Formula & Space group & Functional & Result \\
\hline
tin platinum sulfide SnPt2S6 & P-3m1, trigonal & PBE+D3(BJ) & ΔEf -0.5 eV atom⁻¹ \\
La4S3Te3 & R3m, rhombohedral & PBE+D3(BJ) & electron effective mass m* 0.75 mₑ \\